Calculated properties

formula	system	theory	remark	result
3-atom Ru cluster on bare bixbyite In2O3(111)	putative global minimum, including any reaction with the surface	PBEsol	the same calculation in r2SCAN+rVV10 missed its lab check; it reacts with the surface, and a lower structure may well be missing	energy released per atom when isolated adatoms aggregate into the cluster (positive if exothermic) 1.04 eV; excess energy per atom relative to the bulk metal 1.89 eV; Eb = (E_slab + n E_atom − E_cluster/slab)/n 5.88 eV
Sn_6 on the (101) surface of α-cristobalite SiO2 bearing 4.9 F atoms per nm²	most stable structure located, not reacted with the substrate	PBEsol	the same calculation in r2SCAN+rVV10 missed its lab check	energy released per atom when isolated adatoms aggregate into the cluster (positive if exothermic) 2.76 eV; dissociation energy for loss of one atom as an isolated adatom 3.75 eV; E_frag (4 + 2 atoms, fragments adsorbed) 4.51 eV; E_frag (3 + 3 atoms, fragments adsorbed) 5.08 eV
6-atom Pd nanocluster on the CH3-capped Si(111) surface, one CH3 per top Si atom	most stable structure located, not reacted with the substrate	r²SCAN+rVV10	this method missed its lab check; may include a change of the surface itself; an atom lies within the surface; includes the cost of raising sunken adatoms to the surface; rests on an intact structure that is metastable against reacting with the surface	energy released per atom when isolated adatoms aggregate into the cluster (positive if exothermic) -1.03 eV; dissociation energy for loss of one atom as an isolated adatom -0.65 eV
a 5-atom Ir cluster on bare TiN(100)	lowest form found, unreacted with the surface	PBEsol	the same calculation in r2SCAN+rVV10 missed its lab check; a larger cell may hold a lower, longer shape	energy released per atom when isolated adatoms aggregate into the cluster (positive if exothermic) 1.27 eV; dissociation energy for loss of one atom as an isolated adatom 1.71 eV; excess energy per atom relative to the bulk metal 1.80 eV; Eb = (E_slab + n E_atom − E_cluster/slab)/n 6.57 eV; E_frag (3 + 2 atoms, fragments adsorbed) 2.54 eV
cluster of 6 Ni atoms on the bare AlN(10-10) surface	most stable structure located, not reacted with the substrate	PBEsol	the same calculation in r2SCAN+rVV10 missed its lab check	energy released per atom when isolated adatoms aggregate into the cluster (positive if exothermic) 0.94 eV; dissociation energy for loss of one atom as an isolated adatom 1.04 eV; excess energy per atom relative to the bulk metal 1.18 eV; Eb = (E_slab + n E_atom − E_cluster/slab)/n 4.28 eV; E_frag (4 + 2 atoms, fragments adsorbed) 1.21 eV; E_frag (3 + 3 atoms, fragments adsorbed) 1.09 eV
a 2-atom Au cluster on bare GaAs(110)	lowest form found, unreacted with the surface	PBEsol	the same calculation in r2SCAN+rVV10 missed its lab check	energy released per atom when isolated adatoms aggregate into the cluster (positive if exothermic) 0.55 eV; dissociation energy for loss of one atom as an isolated adatom 1.09 eV; excess energy per atom relative to the bulk metal 0.68 eV; Eb = (E_slab + n E_atom − E_cluster/slab)/n 3.05 eV
a 6-atom Pt cluster on bare monoclinic HfO2(-111)	lowest form found, unreacted with the surface	HSE06+D3(BJ)//r²SCAN+rVV10	the same calculation in r2SCAN+rVV10 missed its lab check; rests on an intact structure that is metastable against reacting with the surface	energy released per atom when isolated adatoms aggregate into the cluster (positive if exothermic) 1.28 eV; Eb = (E_slab + n E_atom − E_cluster/slab)/n 4.06 eV; E_frag (4 + 2 atoms, fragments adsorbed) 1.40 eV
cluster of 4 Ir atoms on Mo(110)	most stable structure located, not reacted with the substrate	RPBE	the same calculation in r2SCAN+rVV10 missed its lab check	energy released per atom when isolated adatoms aggregate into the cluster (positive if exothermic) 0.12 eV; dissociation energy for loss of one atom as an isolated adatom 0.28 eV; excess energy per atom relative to the bulk metal -0.28 eV; Eb = (E_slab + n E_atom − E_cluster/slab)/n 6.81 eV; E_frag (2 + 2 atoms, fragments adsorbed) 0.54 eV
supported Al_5 cluster on θ-TaN(0001) terminated by a complete NH layer at the next N positions	most stable structure located, not reacted with the substrate	RPBE	the same calculation in r2SCAN+rVV10 missed its lab check; an idealized termination	energy released per atom when isolated adatoms aggregate into the cluster (positive if exothermic) -0.35 eV; excess energy per atom relative to the bulk metal 0.55 eV; Eb = (E_slab + n E_atom − E_cluster/slab)/n 2.61 eV; E_frag (3 + 2 atoms, fragments adsorbed) -0.01 eV
cluster of 3 Sn atoms on Ti(0001)	most stable structure located, not reacted with the substrate	r²SCAN+rVV10	this method missed its lab check; the slab's magnetism may be an artefact	energy released per atom when isolated adatoms aggregate into the cluster (positive if exothermic) 0.10 eV; dissociation energy for loss of one atom as an isolated adatom 0.06 eV; Eb = (E_slab + n E_atom − E_cluster/slab)/n 4.42 eV
Co_3 cluster on H-terminated 4H-SiC(0001) (one H per top-layer Si atom)	putative global minimum, including any reaction with the surface	PBEsol	the same calculation in r2SCAN+rVV10 missed its lab check; it reacts with the surface, and a lower structure may well be missing	energy released per atom when isolated adatoms aggregate into the cluster (positive if exothermic) 0.60 eV; excess energy per atom relative to the bulk metal 1.56 eV; Eb = (E_slab + n E_atom − E_cluster/slab)/n 4.26 eV
a 5-atom Rh cluster on monolayer h-BN	lowest form found, unreacted with the surface	r²SCAN+rVV10	this method missed its lab check	energy released per atom when isolated adatoms aggregate into the cluster (positive if exothermic) 2.06 eV; dissociation energy for loss of one atom as an isolated adatom 3.06 eV; excess energy per atom relative to the bulk metal 2.73 eV; Eb = (E_slab + n E_atom − E_cluster/slab)/n 3.06 eV; E_frag (3 + 2 atoms, fragments adsorbed) 4.37 eV
6-atom tin cluster supported on bare β-Mo2N(001)	most stable structure located, not reacted with the substrate	r²SCAN+rVV10	this method missed its lab check; the slab's magnetism may be an artefact	energy released per atom when isolated adatoms aggregate into the cluster (positive if exothermic) -0.23 eV; dissociation energy for loss of one atom as an isolated adatom -0.71 eV; Eb = (E_slab + n E_atom − E_cluster/slab)/n 4.28 eV; E_frag (4 + 2 atoms, fragments adsorbed) -0.15 eV; E_frag (3 + 3 atoms, fragments adsorbed) -0.34 eV
a 5-atom Sb cluster on bare α-Al2O3(0001)	lowest form found, unreacted with the surface	r²SCAN+rVV10	this method missed its lab check; the flat form isn't level	energy released per atom when isolated adatoms aggregate into the cluster (positive if exothermic) 1.38 eV; dissociation energy for loss of one atom as an isolated adatom 1.19 eV; Eb = (E_slab + n E_atom − E_cluster/slab)/n 2.48 eV; E_frag (3 + 2 atoms, fragments adsorbed) 1.00 eV
cluster of 6 Mo atoms on Co(0001)	most stable structure located, not reacted with the substrate	r²SCAN+rVV10	this method missed its lab check; a larger cell may hold a lower, longer shape; rests on an intact structure that is metastable against reacting with the surface	energy released per atom when isolated adatoms aggregate into the cluster (positive if exothermic) 1.21 eV; dissociation energy for loss of one atom as an isolated adatom 1.90 eV; excess energy per atom relative to the bulk metal 1.39 eV; Eb = (E_slab + n E_atom − E_cluster/slab)/n 4.59 eV; E_frag (4 + 2 atoms, fragments adsorbed) 1.43 eV; E_frag (3 + 3 atoms, fragments adsorbed) 1.60 eV
a 2-atom Sb cluster on monolayer MoS2	lowest form found, unreacted with the surface	rev-vdW-DF2	the same calculation in r2SCAN+rVV10 missed its lab check; a cluster changed between flat and heaped in this method	energy released per atom when isolated adatoms aggregate into the cluster (positive if exothermic) 1.35 eV; dissociation energy for loss of one atom as an isolated adatom 2.70 eV; Eb = (E_slab + n E_atom − E_cluster/slab)/n 1.85 eV